Simulation summary

Q: What does r²SCAN-D4//ωB97X-D3(BJ) give for Cl⁻ formation from gaseous CClI3 by electron-induced ion-pair dissociation, leaving CI3⁺ (remark: not checked against measurements)?
A: The thermochemical threshold energy at 0 K is 6.46 eV.

Task: estimate the ωB97M-V//r²SCAN+rVV10 result for RuCp2 adsorbed on amorphous Si2N2O with 1.7 NH2, 3.4 OH and 3.4 NH per nm² (adsorbed without dissociation, 0.85/nm²) (remark: not checked against measurements; one small patch, and a learned potential made the glass; the surface is metastable, as it has a lower form).
Answer: adsorption energy (negative if bound) -0.85 eV

Task: estimate the optB88-vdW//r²SCAN+rVV10 result for MoCl5 adsorbed on a full inhibitor layer of 1-hexyne (bound by BuCCH → C6H9* + ½ H2; 5.9 per nm²) on clean Mo(110) surface (simulation cell cross-section 1.54 nm²) (remark: not checked against measurements; the adsorbed precursor is ionized, so this holds only at about one per cell).
Answer: molecular adsorption energy (negative if bound) -1.15 eV

Q: What does optB88-vdW//r²SCAN+rVV10 give for Mo(CO)6 adsorbed on a full inhibitor layer of benzotriazole (bound by benzotriazole + OH* → C6H4N3* + H2O; 3.6 per nm²) on a-Al2O3 with a surface OH coverage of 7.2 per nm² (simulation cell cross-section 1.11 nm²) (remark: not checked against measurements; one patch of a glass that a learned potential made; the slab has a lower form)?
A: The molecular adsorption energy (negative if bound) is -0.76 eV.

Task: estimate the PBEsol ΔSCF on r²SCAN+rVV10 geometries result for a surface O atom (bonded to Hf, and to Si of the adsorbate; accepting an H bond from O; 0.1 Å above the adsorbate-free surface's top heavy atom) beside reacted Si(nPr)Cl3 (split into C3H7Cl2Si (on O) and Cl (on Hf)) on amorphous HfO2 with 6.7 OH per nm² (coverage 0.84 per nm²) (remark: its lab check passed, but had no case like this; one small patch, and a learned potential made the glass; other products may be lower).
Answer: core-level O 1s binding energy (from the vacuum level of the adsorbate-free surface, calibrated to one measured line) 535.84 eV and core-level O 1s binding-energy shift (relative to the substrate's own line) 1.32 eV

Task: estimate the binary-encounter-Bethe (BEB) theory on Hartree-Fock orbitals with an ωB97M-V threshold result for gaseous SbOCl3 (name: trichlorooxoantimony) (remark: not checked against measurements).
Answer: electron-impact ionization rate coefficient (Maxwellian electrons, kT = 2 eV) 1.7e-16 m³/s, electron-impact ionization rate coefficient (Maxwellian electrons, kT = 3 eV) 1.8e-15 m³/s, electron-impact ionization rate coefficient (Maxwellian electrons, kT = 5 eV) 1.4e-14 m³/s and electron-impact ionization rate coefficient (Maxwellian electrons, kT = 10 eV) 8.5e-14 m³/s

Q: What does r²SCAN+rVV10 give for a short-circuited TaN(111)/Al0.75Sc0.25N(0001)/TaN(111) capacitor with a wurtzite film and N-terminated electrodes (8-cation-layer film, minority cations ordered in zigzag chains, NaCl-type TaN electrodes strained to the film's lattice, monodomain, sharp interfaces) (remark: not checked against measurements)?
A: The mean out-of-plane polar cation-anion offset in the bulk is 0.55 Å.

Q: What does dielectric-dependent range-separated hybrid r²SCAN give for Mo on Te's site beside a vacancy of Te across the layer in free-standing monolayer 2H-MoTe2 (remark: such values missed their lab check)?
A: The transition level above valence band (+2/+1) is -0.19 eV, the transition level below conduction band (+2/+1) is 2.09 eV, the transition level relative to the vacuum level (+2/+1) is -5.59 eV, the transition level above valence band (+1/0) is 0.53 eV, the transition level below conduction band (+1/0) is 1.38 eV and the transition level relative to the vacuum level (+1/0) is -4.87 eV.

Q: What does optB88-vdW//rev-vdW-DF2 give for CH3C(CH3)NH adspecies on the Si termination of Mo3Si(110) (remark: the same calculation in rev-vdW-DF2 missed its lab check)?
A: The adsorption energy (negative if bound) is -1.38 eV and the formation energy (against CH4(g), NH3(g) and H2(g)) is 1.70 eV.

Task: estimate the r²SCAN-D4//ωB97X-D3(BJ) result for the dissociative attachment process e + HfCl3I → I⁻ + HfCl3 in the gas phase (remark: not checked against measurements).
Answer: thermochemical threshold energy at 0 K 0.70 eV

Task: estimate the PBE0-D3(BJ)//ωB97X-D3(BJ) result for the gas-phase dissociative ionization e⁻ + InCl(NMe2) → InCl + NMe2⁺ + 2 e⁻ (remark: not checked against measurements; a ground state's spin is unsure; the ion is taken intact, though it has a lower isomer).
Answer: thermochemical threshold energy at 0 K 9.21 eV

Q: What does r²SCAN give for 4H-SiC (P63mc) with As on 0.781% of the C sites (3.8×10²⁰ cm⁻³) (periodic array of neutral dopants, site beside 4 Si (hexagonal), at the undoped r2SCAN lattice, site symmetry 3m, no spin-orbit coupling) (remark: not checked against measurements; another form is close in energy, and other methods may prefer it)?
A: The Fermi level above the conduction band edge (undoped host with as many electrons in rigid bands) is 0.212 eV and the density of states at the Fermi level (undoped host with as many electrons in rigid bands) is 4e+21 per eV per cm³.

Q: What does r²SCAN give for an O atom (bonded to 2 In, 1 Ga and 1 Zn; 2.85 Å from the defect) at an O vacancy holding two H (charge +2; as one H on metal and a hydroxyl; the missing O was bonded to 2 In, 1 Ga and 1 Zn; nearest metals Zn at 2.0 Å, Ga at 2.1 Å, In at 2.6 Å, In at 2.7 Å and Ga at 3.3 Å) in low-density a-InGaZnO4 (ρ = 4.75 g/cm³) (remark: such values missed their lab check; a learned potential made the glass)?
A: The quadrupole coupling C_Q of ¹⁷O is 2.83 MHz and the field-gradient asymmetry η is 0.52.

Task: estimate the ωB97M-V//ωB97X-D3(BJ) result for gaseous SnCl2(C2H4) (name: dichloro(ethylene)tin).
Answer: Sn 5p share of the extra electron's orbital in the fragmented anion 88 %, Cl 3p share of the extra electron's orbital in the fragmented anion 10 % and root-mean-square radius of the extra electron's orbital in the fragmented anion 2.1 Å

Task: estimate the r²SCAN result for Pca2₁ Hf0.5Zr0.5O2 with 12.5% Y on cation sites, compensated by vacancies on 3.12% of O sites ((111)-oriented film at +2% biaxial strain, single Hf14Zr14Y4O62 special quasirandom structure) (remark: not checked against measurements; the polar phase is strongly distorted).
Answer: lattice constant a 5.296 Å, lattice constant b 5.137 Å and lattice constant c 5.164 Å

Task: estimate the PBEsol + Boltzmann transport with a constant relaxation time result for Sr2N (R-3m) (r2SCAN structure) (remark: the same calculation in r2SCAN missed its lab check on Hall coefficients for a constant mean free path; without dispersion, so weakly bound layers or chains may lie too far apart; so anisotropic that a polycrystal's value can lie far from the mean).
Answer: ordinary weak-field Hall coefficient at 295 K (negative if electron-like) (field along a) -8.36 ×10⁻¹⁰ m³/C, ordinary weak-field Hall coefficient at 295 K (negative if electron-like) (field along c) -5.97 ×10⁻¹⁰ m³/C and ordinary weak-field Hall coefficient at 295 K (negative if electron-like) (averaged over directions) -7.56 ×10⁻¹⁰ m³/C

Q: What does HSE06 on r²SCAN geometries give for an O vacancy (charge +1; the missing O was bonded to 2 Ga and 1 Zn; nearest metals Ga at 1.8 Å, Zn at 2.1 Å, Ga at 2.2 Å, Zn at 2.8 Å and Ga at 3.2 Å) in a-InGaZnO (In:Ga:Zn = 2:3:1) (remark: not checked against measurements; a learned potential made the glass; it may ionize in a larger cell; this form is never the stable one in HSE06)?
A: The standard deviation of the whole ESR pattern from In, Ga and H hyperfine splittings is 114.2 mT, the standard deviation of the whole ESR pattern from In, Ga and H hyperfine splittings (without the nucleus that adds most) is 20.7 mT and the participation ratio of the spin (as a share of a cell of about 170 atoms) is 0.028.

Q: What does a collision-limit estimate on ωB97M-V//PBE0-D3(BJ) give for the gas-phase reaction BMe2(NHtBu) → BMe2 + NHtBu (remark: not checked against measurements)?
A: The log10 of an upper bound on the high-pressure rate constant in s⁻¹ (200 °C) is -39.4, the log10 of an upper bound on the high-pressure rate constant in s⁻¹ (300 °C) is -29.0 and the log10 of an upper bound on the high-pressure rate constant in s⁻¹ (400 °C) is -21.6.

Q: What does PBEsol + Boltzmann transport with a constant mean free path give for Mg3Au (P63cm, #185) (r2SCAN-relaxed structure) (remark: the same calculation in r2SCAN missed its lab check; may not be converged)?
A: The apparent carrier density from the size of the mean Hall coefficient at 295 K is 7.47 ×10²² cm⁻³ and the Hall mobility at 295 K per nm of mean free path is 0.529 cm²/(V s).

Q: What does scalar-relativistic CCSD(T) give for an isolated pair of neutral Mn and Sr atoms (lowest electronic state found, spin-unrestricted) (remark: unlike r2SCAN's)?
A: The net number of unpaired spins (0.35 Å apart) is 1.

Q: What does harmonic transition-state theory on optB88-vdW//rev-vdW-DF2 give for the surface step H2* + Br* → HBr* + H* over Al-terminated Al3Ta(110) (remark: the same calculation in rev-vdW-DF2 missed its lab check on barriers)?
A: The log10 of the forward rate constant in s⁻¹ (200 °C, per site at unit coverages) is -6.4, the log10 of the forward rate constant in s⁻¹ (300 °C, per site at unit coverages) is -3.5, the log10 of the forward rate constant in s⁻¹ (400 °C, per site at unit coverages) is -1.5 and the log10 of the backward rate constant in s⁻¹ (300 °C, per site at unit coverages) is 12.3.

Q: What does r²SCAN+rVV10//rev-vdW-DF2 give for CH3NC(a) → CH3N(a) + C(a), RuAl(100), Al termination (remark: not checked against measurements)?
A: The reaction energy (each species adsorbed separately) is 0.47 eV.

Task: estimate the RPBE//rev-vdW-DF2 result for the reaction Ir(cyclo[CCHCHCHCH])(C2H4)2* → Ir(C2H4)2* + cyclo[CCHCHCHCH]* on Si-terminated IrSi(011) (axes b < a < c) (remark: this method puts whole depositions too far uphill).
Answer: reaction energy (each species adsorbed separately) -0.44 eV

Q: What does PBE0-D3(BJ)//ωB97X-D3(BJ) give for the electron-induced fragmentation of gas-phase SrBr into Br⁺, a neutral strontium atom and 2 outgoing electrons (remark: not checked against measurements)?
A: The thermochemical threshold energy at 0 K is 15.52 eV.